Calculated properties

Within r2SCAN+rVV10//rev-vdW-DF2, SiI2OC(CH3)(CHC(CH3)(O))/NiSi(111) (Ni/Si termination) (remark: the same calculation in rev-vdW-DF2 missed its lab check; some starts fell apart, so it may be short-lived) is found to have a formation energy against CH4(g), H2O(g), SiH4(g), HI(g) and H2(g) of 0.80 eV.
Within r2SCAN, a stack of SiO2 on Si0.5Ge0.5(001) strained to Si (interface (1)) (remark: one small model of the interface; the alloy is an ordered stand-in; the same calculation in HSE06 missed its lab check) is found to have a hole barrier from Si0.5Ge0.5 into amorphous SiO2 (VBM of Si0.5Ge0.5 minus VBM of amorphous SiO2) of 3.38 eV and a conduction band edge offset between Si0.5Ge0.5 and amorphous SiO2 (positive when the Si0.5Ge0.5 edge is lower) of 2.57 eV.
Within r2SCAN+rVV10, W_3/CoSi2(111) (bare, Si-Co-Si-terminated) (without surface reaction) (remark: this method missed its lab check; rests on an intact structure that is metastable against reacting with the surface) is found to have an energy of the heaped or upright form less the flat-lying form of 4.63 eV.
Within transition-state theory on HSE06-D3(BJ)//r2SCAN+rVV10, the reaction O-H* + MoCl5 → O-MoCl4* + HCl at a full inhibitor layer of pivalic acid (bound by tBuCOOH + OH* → C5H9O2* + H2O; 3.6 per nm²) on OH-terminated amorphous Al2O3 (7.2 OH nm⁻²) (at a gas pressure of 10 Pa, in a 1.11 nm² simulation cell) (remark: not checked against measurements; from a constrained structure, not a true saddle; one patch of a glass that a learned potential made; the slab has a lower form; with estimated vibrations) is found to have a log10 of the rate constant from the adsorbed state in s⁻¹ at 400 °C of -22.4.
the gas-phase silylation SiH3N(CH3)2 + SiHCl3 → SiH3SiCl3 + HN(CH3)2 was studied in r2SCAN-D4//ωB97X-D3(BJ) (remark: not checked against measurements), where its ΔH_rxn at 298 K equals 41.3 kJ mol⁻¹.
H2 adsorbed on Ru(0001) precovered with 2.5 chd per nm² (1.59 nm² cell, chd: 1,3-cyclohexadiene) was studied in RPBE//rev-vdW-DF2 (remark: the same calculation in rev-vdW-DF2 missed its lab check on clean surfaces; an adsorbed state may be short-lived; it may split as it lands; the clean surface's cell may differ in width), where its E_ads − E_ads(clean surface), positive if weaker equals 0.29 eV.
Within r2SCAN+rVV10, t-phase Hf0.5Zr0.5O2 (P42/nmc) with 6.25% Er (cation-site basis) and 1.56% compensating O vacancies (O-site basis) (Hf15Zr15Er2O63 SQS supercell, one configuration, matched to the polar phase's (001) plane at 0% biaxial strain, own lowest-energy orientation) (remark: not checked against measurements; the tetragonal cell is distorted, and is tetragonal only on average) is found to have a one third of the trace of the optical dielectric tensor of 4.83.
(Sr_Hf, V_O) defect pair at the 180° domain wall parallel to (100) in the polar orthorhombic Pca2₁ phase of HfO2 (with the tetragonal pattern reversed and the polar layers in register, charge 0, defect at (0, 0, 0) and (0.25, -0.25, 0.25) of the non-polar parent's cell, 3-fold O site, one defect per 51 Å² of wall) was studied in HSE06 on r2SCAN+rVV10 geometries (remark: not checked against measurements; the wall slides freely from some places), where its defect binding energy at the domain wall, where positive values favor binding equals 1.434 eV.